When the reaction N-H* + ZrCp(NMe2)3 → N-Zr(C5H5)(NMe2)2* + HNMe2 (first ligand exchange) on TiN(111), with a full layer of NH in the places of the next N (surface supercell of 0.93 nm²) is calculated with r²SCAN+rVV10, the interatomic distance of the newly created Zr-N bond in the reaction product is 2.11 angstrom.